DFT results

When Y2Ge3 (Immm, No. 71) is calculated with DFT-r2SCAN, the crystallographic density D_x is 6.03 g cm⁻³, the energy above the convex hull of competing phases is 25 meV per atom, the cohesion energy is 4.78 eV per atom and the N(E_F) is 0.32 per eV per atom.